At the rVV10 level, hexagonal AlC<sub>2</sub>HfNb<sub>2</sub> (space group #194) shows a density of states within about 0.4 eV of the Fermi level of 0.307 states/eV per atom.
At the HSE06 level, Au replacing Rh in cubic CoHfRhSc (space group #216) (1 out of 8) shows a density of states within about 0.4 eV of the Fermi level of 0.310 states/eV per atom, a spin polarisation near the Fermi level of 55.75 %, a net spin moment of the cell of 10.31 μB and a largest spin moment on one atom of 1.792 μB.
According to r2SCAN, hexagonal AlHfPt (space group #189) (remark: doubtful: the cells may differ in a second way, such as a distortion that only some of them made, so their differences needn't come from the stated change) has a density of states within about 0.4 eV of the Fermi level of 0.306 states/eV per atom.
At the GAM level, Bi replacing Sn (9-fold site) in monoclinic Ba<sub>3</sub>In<sub>2</sub>Sn<sub>3</sub> (space group #11) (1 out of 12) shows a density of states within about 0.4 eV of the Fermi level of 0.569 states/eV per atom.
According to r2SCAN, hexagonal CrHf<sub>6</sub>PbSn (space group #174) has a density of states within about 0.4 eV of the Fermi level of 0.779 states/eV per atom and an energy of mixing from Hf6CrSn2 and Hf6CrPb2 in the P-62m structure of -0.486 meV/atom.
At the HSE06 level, Zn substituting for Ge in Y5Ge3C (space group P63/mcm) (1 in 12) shows a density of states within about 0.4 eV of the Fermi level of 0.319 states/eV per atom.
At the r2SCAN level, Cu replacing Zn in tetragonal Sr<sub>4</sub>Zn (space group #139) (1 out of 5) shows a density of states within about 0.4 eV of the Fermi level of 1.037 states/eV per atom.
At the r2SCAN level, a neutral missing Ga atom in orthorhombic C<sub>2</sub>GaTi<sub>4</sub> (space group #63) (42-atom host supercell) shows a density of states within about 0.4 eV of the Fermi level of 0.549 states/eV per atom.
At the HSE06 level, monoclinic AgAuPt<sub>8</sub> (space group #10) shows a density of states within about 0.4 eV of the Fermi level of 0.880 states/eV per atom and an energy of mixing from Pt4Ag and Pt4Au in the R-3m structure of -5.412 meV/atom.
At the HSE06 level, Zr replacing Hf in hexagonal CuHfSn (space group #186) (1 out of 12) shows a density of states within about 0.4 eV of the Fermi level of 0.279 states/eV per atom.
At the HSE06+D3(BJ) level, La replacing Hf (site 2 of 2) in trigonal Hf<sub>2</sub>S<sub>8</sub>SnTa (space group #156) (1 out of 8) shows a density of states within about 0.4 eV of the Fermi level of 0.209 states/eV per atom.
At the PBEsol level, trigonal Al<sub>2</sub>GeLa<sub>2</sub>Pb<sub>3</sub> (space group #156) shows a density of states within about 0.4 eV of the Fermi level of 0.517 states/eV per atom, a highest zone-centre vibration of the computed cell of 252.8 cm⁻¹ and an energy of mixing from LaAlGe2 and LaAlPb2 in the P-3m1 structure of 48.66 meV/atom.